First-principles data

rev-vdW-DF2//r²SCAN+rVV10 run on MgCl2 surface with (10-14) orientation, reaction Mg(tfac)* + Cl* + Htfac(g) → Mg(tfac)2* + HCl(g) (tfac = trifluoroacetylacetonate) at a top Mg atom (originally bonded to 5 Cl), lateral cell area of 1.56 nm² (remark: not checked against measurements) finished: ΔE_rxn for the ligand-uptake step = -0.13 eV
r²SCAN+rVV10 run on FeF3(01-12) at its fivefold site, reaction Fe* + F* + CH4(g) → Fe(CH3)* + HF(g) at a top Fe atom (originally bonded to 5 F), 1.33 nm² cell (remark: not checked against measurements; its electronic state is in doubt) finished: ΔE_rxn for the ligand-uptake step = 1.48 eV
RPBE//r²SCAN+rVV10 run on amorphous ZrF4, reaction Zr(NH3)* + NH3(g) → Zr(NH3)2* at a top Zr atom (originally bonded to 6 F), 1.39 nm² cell (remark: not checked against measurements; one site of one small amorphous model) finished: ΔE_rxn for the ligand-uptake step = -0.63 eV
HSE06-D3(BJ)//r²SCAN+rVV10 run on ScF3(100) at its sixfold site, reaction Sc* + F* + HNMe2(g) → Sc(NMe2)* + HF(g) at a top Sc atom (originally bonded to 6 F), 1.62 nm² cell (remark: not checked against measurements) finished: ΔE_rxn for the ligand-uptake step = 1.16 eV
ωB97M-V//r²SCAN+rVV10 run on bixbyite-structure In2O3(111) fluorinated to 3.4 F per nm², reaction In(N2H4)* + N2H4(g) → In(N2H4)2* at a top In atom (originally bonded to 3 O and 3 F), lateral cell area of 1.78 nm² (remark: not checked against measurements; a state may be metastable) finished: ΔE_rxn for the ligand-uptake step = 0.35 eV
HSE06-D3(BJ)//r²SCAN+rVV10 run on CdF2 surface with (111) orientation, reaction Cd(Me2amd)* + F* + H(Me2amd)(g) → Cd(Me2amd)2* + HF(g) (Me2amd = N,N'-dimethylacetamidinate) at a top Cd atom (originally bonded to 7 F), lateral cell area of 1.50 nm² (remark: not checked against measurements; a state may be metastable) finished: ΔE_rxn for the ligand-uptake step = 0.07 eV
HSE06-D3(BJ)//r²SCAN+rVV10 run on CuCl surface with (110) orientation, reaction Cu* + Cl* + Hacnac(g) → Cu(acnac)* + HCl(g) (acnac = 4-iminopent-2-en-2-olate) at a top Cu atom (originally bonded to 3 Cl), lateral cell area of 1.60 nm² (remark: not checked against measurements; the whole slab distorted, so it may not be the real surface) finished: ΔE_rxn for the ligand-uptake step = 0.64 eV
r²SCAN+rVV10 run on fluorinated α-Al2O3 (0001) surface with an F coverage of 10.2 nm⁻², reaction Al* + F* + H2O(g) → Al(OH)* + HF(g) at a top Al atom (originally bonded to 3 F and 3 O), surface: rebuilt, cell area: 1.37 nm² (remark: not checked against measurements; the surface has many rebuilt forms, and lower ones may exist) finished: ΔE_rxn for the ligand-uptake step = -0.18 eV
rev-vdW-DF2//r²SCAN+rVV10 run on 5-coordinate surface site on α-AlF3(01-12), reaction Al(CH3COO)* + F* + CH3COOH(g) → Al(CH3COO)2* + HF(g) at a top Al atom (originally bonded to 5 F), lateral cell area of 1.92 nm² (remark: not checked against measurements; a state may be metastable) finished: ΔE_rxn for the ligand-uptake step = 0.17 eV
HSE06-D3(BJ)//r²SCAN+rVV10 run on MgF2 surface with (110) orientation, reaction Mg* + F* + Htfac(g) → Mg(tfac)* + HF(g) (tfac = trifluoroacetylacetonate) at a top Mg atom (originally bonded to 5 F), lateral cell area of 1.58 nm² (remark: not checked against measurements) finished: ΔE_rxn for the ligand-uptake step = -0.55 eV
rev-vdW-DF2//r²SCAN+rVV10 run on surface-chlorinated monoclinic HfO2(-111) (Cl coverage: 9.2 atoms/nm²), reaction Hf* + Cl* + CF3COOH(g) → Hf(CF3COO)* + HCl(g) at a top Hf atom (originally bonded to 4 O and 3 Cl), lateral cell area of 1.31 nm² (remark: not checked against measurements; includes the strain of a crowded layer; may include a rearrangement of the surface) finished: ΔE_rxn for the ligand-uptake step = -1.00 eV
rev-vdW-DF2//r²SCAN+rVV10 run on fluorinated m-HfO2(-111), F areal density 18.3 × 10¹⁴ cm⁻², reaction HfBr2* + F* + HBr(g) → HfBr3* + HF(g) at a top Hf atom (originally bonded to 6 F; already out on the surface, 6.3 Å from its lattice site), surface: rebuilt, cell area: 1.31 nm² (remark: not checked against measurements; the surface has many rebuilt forms, and lower ones may exist; the surface is metastable, as it has a lower form) finished: ΔE_rxn for the ligand-uptake step = 0.29 eV
HSE06-D3(BJ)//r²SCAN+rVV10 run on Y2O3 (bixbyite), (111) surface, no adsorbates, reaction YCl3* + PMe3(g) → YCl3(PMe3)* at a top Y atom (originally bonded to 5 O), lateral cell area of 1.94 nm² (remark: not checked against measurements; a state may be metastable) finished: ΔE_rxn for the ligand-uptake step = -0.42 eV
ωB97M-V//r²SCAN+rVV10 run on LiF surface with (100) orientation, reaction Li* + PEt3(g) → Li(PEt3)* at a top Li atom (originally bonded to 5 F), lateral cell area of 1.18 nm² (remark: not checked against measurements) finished: ΔE_rxn for the ligand-uptake step = -0.56 eV
RPBE//r²SCAN+rVV10 run on CrF3(01-12) (5-fold-coordinated site), reaction CrCl2* + F* + HCl(g) → CrCl3* + HF(g) at a top Cr atom (originally bonded to 5 F), lateral cell area of 1.27 nm² (remark: not checked against measurements; a state may be metastable) finished: ΔE_rxn for the ligand-uptake step = 1.02 eV
RPBE//r²SCAN+rVV10 run on HfF4 surface with (-111) orientation, reaction HfCl2* + F* + HCl(g) → HfCl3* + HF(g) at a top Hf atom (originally bonded to 6 F), lateral cell area of 1.78 nm² (remark: not checked against measurements; a state may be metastable) finished: ΔE_rxn for the ligand-uptake step = 0.65 eV
ωB97M-V//r²SCAN+rVV10 run on clean TiO2(110) (rutile), reaction Ti(dmae)* + Hdmae(g) → Ti(dmae)2* + H* (on O) (dmae = 2-dimethylaminoethoxide) at a top Ti atom (originally bonded to 5 O), lateral cell area of 1.15 nm² (remark: not checked against measurements; a state may be metastable; crowded by its periodic images; sensitive to the slab's thickness) finished: ΔE_rxn for the ligand-uptake step = -0.34 eV
HSE06-D3(BJ)//r²SCAN+rVV10 run on SnF4 surface with (001) orientation, reaction Sn(CH3CN)* + CH3CN(g) → Sn(CH3CN)2* at a top Sn atom (originally bonded to 6 F), lateral cell area of 1.65 nm² (remark: not checked against measurements; a state may be metastable) finished: ΔE_rxn for the ligand-uptake step = -0.56 eV
rev-vdW-DF2//r²SCAN+rVV10 run on MnCl2 surface with (10-14) orientation, reaction Mn* + Cl* + iPrOH(g) → Mn(OiPr)* + HCl(g) at a top Mn atom (originally bonded to 5 Cl), lateral cell area of 1.58 nm² (remark: not checked against measurements) finished: ΔE_rxn for the ligand-uptake step = 0.49 eV
ωB97M-V//r²SCAN+rVV10 run on GaF3(01-12) (6-fold coordinated site), reaction Ga(NMe2)* + F* + HNMe2(g) → Ga(NMe2)2* + HF(g) at a top Ga atom (originally bonded to 6 F), lateral cell area of 2.01 nm² (remark: not checked against measurements; a state may be metastable) finished: ΔE_rxn for the ligand-uptake step = 0.35 eV
r²SCAN+rVV10 run on amorphous SiO2 with a free OH coverage of 1.4 per nm², reaction Si(hfac)2* + Hhfac(g) → Si(hfac)3* + H* (on O) at a top Si atom (originally bonded to 4 O), lateral cell area of 1.45 nm² (remark: not checked against measurements; a state is an ion pair, not a neutral adsorbed molecule; a state may be metastable; another Si also takes a fifth neighbour, which the equation doesn't show; crowded by its periodic images; one patch of a glass that a learned potential made; the site is in a strained three-membered ring; the surface is metastable, as it has a lower form) finished: ΔE_rxn for the ligand-uptake step = -0.81 eV
RPBE//r²SCAN+rVV10 run on GaN(0001), with three Cl for every four top Ga atoms, reaction GaBr* + Cl* + HBr(g) → GaBr2* + HCl(g) at a top Ga atom (originally bonded to 3 N and 2 Cl), 1.05 nm² cell (remark: not checked against measurements; the polar slab has an unscreened field) finished: ΔE_rxn for the ligand-uptake step = 0.09 eV
RPBE//r²SCAN+rVV10 run on YF3(010) with one added YF3 unit, reaction Y(acac)* + F* + Hacac(g) → Y(acac)2* + HF(g) at the added Y atom (originally bonded to 6 F), lateral cell area of 1.66 nm² (remark: not checked against measurements) finished: ΔE_rxn for the ligand-uptake step = 1.38 eV
RPBE//r²SCAN+rVV10 run on InF3 surface with (01-12) orientation, reaction In* + NMe3(g) → In(NMe3)* at a top In atom (originally bonded to 6 F), lateral cell area of 1.17 nm² (remark: not checked against measurements; a state may be metastable) finished: ΔE_rxn for the ligand-uptake step = -0.25 eV
ωB97M-V//r²SCAN+rVV10 run on amorphous HfOF2, reaction Hf(NMe2)2* + F* + Ga(NMe2)3(g) → Hf(NMe2)3* + GaF(NMe2)2(g) at a top Hf atom (originally bonded to 6 F), 1.39 nm² cell (remark: not checked against measurements; one site of one small amorphous model) finished: ΔE_rxn for the ligand-uptake step = 0.46 eV
rev-vdW-DF2//r²SCAN+rVV10 run on α-PdCl2(110), reaction PdI* + Cl* + HI(g) → PdI2* + HCl(g) at a top Pd atom (originally bonded to 4 Cl), 1.55 nm² cell (remark: not checked against measurements) finished: ΔE_rxn for the ligand-uptake step = -0.69 eV
r²SCAN+rVV10 run on LaF3(0001), reaction La(CH3CN)* + CH3CN(g) → La(CH3CN)2* at a top La atom (originally bonded to 9 F), 1.33 nm² cell (remark: not checked against measurements; a state may be metastable) finished: ΔE_rxn for the ligand-uptake step = -0.09 eV
HSE06-D3(BJ)//r²SCAN+rVV10 run on bare CaO(100), reaction Ca* + Htfac(g) → Ca(tfac)* + H* (on O) (tfac = trifluoroacetylacetonate) at a top Ca atom (originally bonded to 5 O), 1.37 nm² cell (remark: not checked against measurements) finished: ΔE_rxn for the ligand-uptake step = -2.70 eV
HSE06-D3(BJ)//r²SCAN+rVV10 run on CoF2 surface with (110) orientation, reaction Co* + F* + SiCl4(g) → CoCl* + SiFCl3(g) at a top Co atom (originally bonded to 5 F), lateral cell area of 1.25 nm² (remark: not checked against measurements) finished: ΔE_rxn for the ligand-uptake step = -0.91 eV
r²SCAN+rVV10 run on CoCl2(10-14) with one added CoCl2 unit, reaction Co(CO)* + CO(g) → Co(CO)2* at the added Co atom (originally bonded to 4 Cl), lateral cell area of 1.49 nm² (remark: not checked against measurements) finished: ΔE_rxn for the ligand-uptake step = -0.95 eV
rev-vdW-DF2//r²SCAN+rVV10 run on ZnF2(110) with one added ZnF2 unit, reaction Zn* + PMe3(g) → Zn(PMe3)* at the added Zn atom (originally bonded to 5 F), lateral cell area of 1.65 nm² (remark: not checked against measurements; a state may be metastable) finished: ΔE_rxn for the ligand-uptake step = -1.90 eV
HSE06-D3(BJ)//r²SCAN+rVV10 run on LaCl3 surface with (10-10) orientation, reaction La(HCOO)* + Cl* + HCOOH(g) → La(HCOO)2* + HCl(g) at a top La atom (originally bonded to 8 Cl), lateral cell area of 1.96 nm² (remark: not checked against measurements) finished: ΔE_rxn for the ligand-uptake step = 0.04 eV